Calculated properties

Compound & Symmetry & Method & Remark & Enthalpy of formation [eV per atom] \\
\hline
ZnGa2SSe3 & P1 & DFT-r2SCAN & - & -0.80 \\
V$_4$InGa & C2/m, monoclinic & DFT-HSE06 & - & -0.13 \\
Sc$_4$As$_3$S & Cmmm, orthorhombic & r2SCAN+rVV10 & doubtful: it includes the strain energy of another functional's geometry & -1.79 \\
H2Cl3 & Fdd2 & r2SCAN+D3(BJ) & - & 0.05 \\
Cd2Hg2Se3Te & R3m & DFT-PBEsol & - & -0.34 \\
RhIr$_4$Al$_5$ & P4/mmm, tetragonal & DFT-HSE06 & doubtful: it includes the strain energy of another functional's geometry & -1.21 \\
Ga$_2$Al$_3$PN$_4$ & R3m, rhombohedral & DFT-HSE06 & - & -0.75 \\
Y$_3$In$_3$Bi$_2$O$_{14}$ & C2, monoclinic & DFT-PBEsol & - & -2.05 \\
HgZn$_2$Te$_3$ & C2, monoclinic & DFT (LDA) & - & -0.20 \\
MgCd$_3$S$_2$Te$_2$ & Amm2, orthorhombic & DFT-HSE06 & - & -0.80 \\
Ca₆SeSTe₄ & C2/m & PET-MAD-S 1.6 (machine-learned potential) & - & -2.07 \\
BaHfIrAl & F-43m, cubic & vdW-DF3-opt1 & - & 0.04 \\
NbVRuC & P-3m1, trigonal & optB88-vdW & doubtful: it includes the strain energy of another functional's geometry & -0.36 \\
Ag5In & P-62m & SG4 & - & -0.06 \\
KMg4Bi3 & P4/mmm & DFT (LDA) & - & -0.37 \\
GaAl$_3$Sb$_2$As$_2$ & Pmm2, orthorhombic & DFT-r2SCAN & - & -0.38 \\
Ca4YScTe6 & C2/m & DFT-PBEsol & - & -1.51 \\
Ag$_2$GeSSe$_2$ & Cmc2$_1$, orthorhombic & DFT-r2SCAN & - & -0.25 \\
MgZn$_2$S$_2$Se & I-4m2, tetragonal & DFT-PBEsol & - & -0.95 \\
VW$_3$CN$_3$ & Pmm2, orthorhombic & PET-OMat-S (machine-learned potential) & - & -0.52 \\
Sb$_2$ScAlO$_6$ & R3m, rhombohedral & DFT-r2SCAN & - & -2.39 \\
Sc$_2$GaN$_3$ & C2/m, monoclinic & WC & doubtful: it includes the strain energy of another functional's geometry & -1.67 \\
Li$_2$MgZnSb$_2$ & P-4m2, tetragonal & DFT-PBEsol & - & -0.44 \\
W$_2$TaB$_2$ & P4/mbm, tetragonal & LAK & - & -0.35 \\
TiRhAs & P-62m, hexagonal & WC & doubtful: it includes the strain energy of another functional's geometry & -0.86 \\
Pb4Sn2S3Se3 & C2/m & DFT-r2SCAN & - & -0.59 \\
SnGe$_7$ & P-4m2, tetragonal & DFT-HSE06 & - & 0.03 \\
Ti$_2$CoN & Cmcm, orthorhombic & SevenNet-l3i5 (machine-learned potential) & - & -1.02 \\
MgBeGe$_2$As$_4$ & I-4, tetragonal & SevenNet-l3i5 (machine-learned potential) & - & -0.20 \\
InGaSb2 & I-42d & DFT-PBEsol & - & -0.09 \\
SnGe$_5$Pb$_2$ & Cmm2, orthorhombic & DFT (LDA) & - & 0.16 \\
Hg4CdS5 & I-4m2 & DFT-HSE06 & doubtful: it includes the strain energy of another functional's geometry & -0.32 \\